Relaxed structures from a DFT study of a free-standing (0001) film of 6 cation layers cut from wurtzite (P63mc) GaN; 2×2 cell, with 3 × (OH⁻ added on the positive face and H⁺ added on the negative face) per 35 Å² cell

They can include metastable forms, forms that only their symmetry keeps from distorting, and reference structures, such as a clean host or a free molecule. Many lattices were held, and may come from another functional. Learned potentials proposed many of the starting structures, and made any amorphous part.

A film (24 Ga, 6 H, 24 N and 3 O atoms), relaxed in r2SCAN+rVV10:
57
Lattice="6.3693 0 0 3.1847 5.516 0 0 0 31" pbc="T T F"
H 3.184 1.858 7.016
H 4.764 4.593 7.016
H 7.976 4.592 7.017
N 3.185 1.839 8.036
N 6.37 1.842 7.974
N 4.78 4.602 8.036
N 7.96 4.602 8.037
Ga 1.526 0.961 8.62
Ga 4.844 0.962 8.62
Ga 6.37 3.604 8.62
Ga 3.186 3.681 8.662
N 1.598 0.918 10.578
N 4.771 0.92 10.577
N 3.186 3.68 10.582
N 6.369 3.688 10.578
Ga 3.184 1.832 11.234
Ga 6.37 1.842 11.217
Ga 4.786 4.605 11.237
Ga 7.954 4.605 11.229
N 3.183 1.842 13.177
N 6.371 1.841 13.17
N 4.777 4.598 13.182
N 7.963 4.601 13.171
Ga 1.591 0.924 13.828
Ga 4.778 0.923 13.818
Ga 3.179 3.681 13.822
Ga 6.375 3.679 13.821
N 1.594 0.92 15.779
N 4.775 0.924 15.762
N 3.172 3.681 15.766
N 6.382 3.682 15.766
Ga 3.193 1.847 16.418
Ga 6.36 1.844 16.412
Ga 4.776 4.58 16.396
Ga 7.963 4.613 16.436
N 4.776 4.554 18.329
N 6.358 1.844 18.355
N 3.194 1.853 18.366
N 7.965 4.634 18.397
Ga 1.592 0.887 18.9
Ga 3.176 3.689 19.041
Ga 6.38 3.681 19.015
Ga 4.775 0.958 19.082
N 1.591 0.814 20.779
N 3.155 3.693 21.011
N 6.413 3.676 20.961
N 4.773 1.023 21.107
Ga 3.02 1.852 21.578
Ga 6.528 1.853 21.564
Ga 4.799 4.557 21.588
Ga 7.956 4.658 21.691
O 1.583 2.047 23.027
O 4.881 4.85 23.396
H 1.582 1.155 23.463
O 7.747 4.928 23.483
H 5.814 4.772 23.678
H 8.046 4.161 23.984

A film (24 Ga, 6 H, 24 N and 3 O atoms), relaxed in r2SCAN+rVV10:
57
Lattice="6.3693 0 0 3.1847 5.516 0 0 0 30.8" pbc="T T F"
H 3.192 1.842 6.978
H 4.767 4.572 6.978
H 7.983 4.574 6.977
N 6.374 1.824 7.935
N 3.19 1.822 7.998
N 4.784 4.583 7.998
N 7.965 4.584 7.997
Ga 1.531 0.944 8.579
Ga 4.849 0.943 8.582
Ga 6.375 3.586 8.581
Ga 3.189 3.663 8.626
N 1.604 0.902 10.537
N 4.776 0.901 10.54
N 3.189 3.663 10.544
N 6.376 3.67 10.538
Ga 3.19 1.815 11.195
Ga 6.375 1.824 11.177
Ga 4.791 4.588 11.19
Ga 7.959 4.588 11.199
N 3.19 1.827 13.139
N 6.376 1.823 13.128
N 4.782 4.582 13.131
N 7.968 4.582 13.146
Ga 1.596 0.902 13.779
Ga 4.785 0.911 13.785
Ga 3.197 3.665 13.788
Ga 6.368 3.658 13.781
N 1.598 0.896 15.722
N 4.783 0.915 15.732
N 3.203 3.669 15.736
N 6.362 3.656 15.726
Ga 7.958 4.578 16.337
Ga 3.174 1.824 16.374
Ga 6.391 1.82 16.386
Ga 4.793 4.592 16.41
N 3.159 1.831 18.315
N 6.406 1.808 18.332
N 7.946 4.573 18.262
N 4.801 4.594 18.389
Ga 4.776 0.896 18.868
Ga 3.166 3.684 18.881
Ga 6.4 3.639 18.986
Ga 1.606 0.91 19.119
N 4.726 0.895 20.734
O 3.036 3.709 20.763
O 6.549 3.563 20.864
N 1.653 0.977 21.123
Ga 3.315 1.955 21.481
Ga 6.201 1.683 21.733
Ga 7.941 4.747 21.69
Ga 4.702 4.727 22.198
N 4.67 2.755 22.712
O 9.412 5.444 22.828
N 6.51 4.942 23.16
H 3.55 0.256 23.706
H 4.577 2.673 23.724
H 6.585 4.172 23.823
